HfO2(-111) (monoclinic, hydroxylated, terminal OH 2.3/nm², bridging OH 2.3/nm²), band of the antisymmetric C-H stretch of CH3 bonded to C (2 modes per cell) at the reacting site after the step OH* + EtSH → SEt* + H2O, cell area 1.3 nm² | rev-vdW-DF2 (remark: such values missed their lab check in r2SCAN+rVV10; the product may have lower forms) | harmonic wavenumber (intensity-weighted mean) 2995 cm-1
neutral I atom interacting with a neutral Hf atom in vacuum, lowest electronic state found, unrestricted calculation | scalar-relativistic Hartree-Fock (remark: unlike r2SCAN's) | net number of unpaired spins (0.4 Å apart) 3 | net number of unpaired spins (1.3 Å apart) 5
reaction chain-C6* → CCCC* + C2* on Si-terminated MnP-type RhSi(011) (axes b < a < c), chain-C6: a chain of bare carbon atoms | optB88-vdW//rev-vdW-DF2 (remark: not checked against measurements) | reaction energy (each species adsorbed separately) 0.53 eV
amorphous InGaZnO4 (cooled at 3 K/ps), H atom (neighbours Zn at 1.70 Å (which has 4 O), In at 1.82 Å (4 O); nearest O at 2.44 and 2.82 Å) at an O vacancy holding one H (charge 0; as H on metal; the missing O was bonded to 2 In, 1 Ga and 1 Zn; nearest metals In at 1.6 Å, Ga at 2.3 Å, Zn at 2.3 Å, In at 2.4 Å and Ga at 3.4 Å) | HSE06 on r2SCAN geometries (remark: a learned potential made the glass; it may ionize in a larger cell; this form is never the stable one in HSE06) | net s spin on the atom (in its PAW sphere) 0.024 electrons
gas-phase dissociative electron attachment e⁻ + NiCl2(NCMe) → NiCl(NCMe) + Cl⁻, NCMe: acetonitrile | PBE0-D3(BJ)//ωB97X-D3(BJ) (remark: not checked against measurements) | thermochemical threshold energy at 0 K -0.52 eV
the gas-phase dissociation Ru(allyl)2(CO)2 → Ru(allyl)2(CO) + CO | PBE0-D3(BJ)//ωB97X-D3(BJ) (remark: not checked against measurements) | bond dissociation energy at 0 K 1.68 eV
gas-phase reaction GaMe(OH)2 → GaMe(OH) + OH | ωB97M-V//PBE0-D3(BJ) (remark: not checked against measurements) | bond dissociation enthalpy at 298 K 434.6 kJ/mol | Gibbs energy of reaction at 298 K and 1 bar 387 kJ/mol | Gibbs energy of reaction at 500 K and 1 bar 354 kJ/mol | Gibbs energy of reaction at 700 K and 1 bar 322 kJ/mol
clean Mo(110) surface, inhibitor layer of bis(dimethylamino)dimethylsilane (bound by SiMe2(NMe2)2 → SiC6H17N2* + ½ H2), 1.54 nm² supercell | r2SCAN+rVV10 (remark: this method missed its lab check on layers' densities and losses; the full layer is bonded otherwise than a lone molecule) | saturation coverage (until sites run out or further molecules gain over 1.5 eV less than the first) 2.0 molecules per nm²
amorphous Ga-Zn oxide (Ga:Zn = 1:2), O atom (bonded to 4 Zn; 3.21 Å from the defect) at interstitial H (charge -1; as a hydroxyl; nearest metals Zn at 2.5 Å, Zn at 2.7 Å, Zn at 2.8 Å, Ga at 2.9 Å and Ga at 3.0 Å) | DFT-r2SCAN (remark: such values missed their lab check; a learned potential made the glass; it may ionize in a larger cell; metals trap two of the electrons, and in HSE06 such forms are almost never as stable as charge +1) | quadrupole coupling C_Q of ¹⁷O 2.95 MHz | field-gradient asymmetry η 0.36
C40 vanadium disilicide (P6_222, no. 180) | DFT-r2SCAN (remark: not checked against measurements) | share of the Fermi surface area (open sheets) 82 % | share of the Fermi surface area (closed hole pockets) 13 % | share of the Fermi surface area (closed electron pockets) 5 %
beta-trisilicon tetranitride, substitutional hafnium on the silicon site (Hf_Si), charge state 0, defect concentration 1×10²⁰ cm⁻³, T = 300 K, within the RTA | PBEsol (partly with r2SCAN force constants) + T-matrix and Boltzmann transport (remark: the same calculation in r2SCAN missed its lab check; this method makes the pure crystal's conductivity far too high) | phonon frequency (below which 50% of the heat is carried) 5.9 THz | phonon mean free path (below which 50% of the heat is carried) 31 nm
O atom occupying the N lattice site of a freestanding h-BN single layer | r2SCAN+rVV10 (remark: not checked against measurements) | formation energy when neutral (from O2 gas and N2 gas) 1.39 eV